First-principles data

When the gas-phase reaction Hf(CH3O)(MeCp)2(CH3) + HOSiH2OSiH2OH → Hf(OSiH2OSiH2OH)(CH3O)(MeCp)(CH3) + MeCpH (second reactant: a molecular model of a pair of neighbouring silanols; surface modeled: silica; MeCpH: 1-methylcyclopentadiene) is calculated with ωB97X-D3(BJ), the H-O distance (shorter reacting bond in the second reactant) is 0.96 Å, the H-O Mayer bond order (shorter reacting bond in the second reactant) is 0.94 and the H-O distance (longer reacting bond in the second reactant) is 0.97 Å.
When the reactant adduct in the vapor-phase protolysis step Hf(CH3O)2(NH2)2 + NH3 → Hf(CH3O)(NH2)3 + CH3OH (singlet state) is calculated with ωB97X-D3(BJ), the H–O separation for the bond created by the reaction is 2.79 Å and the H-O MBO (bond formed on reaction) is 0.00.
We ran ωB97X-D3(BJ) on the protonolysis reaction RhCl3(g) + CH3CH2OH(g) → Rh(CH3CH2O)Cl2(g) + HCl(g) and found that its length of the reacting H–O bond in the second reactant is 0.96 Å and its MBO(H–O) for the reacting bond in the second reactant is 0.98.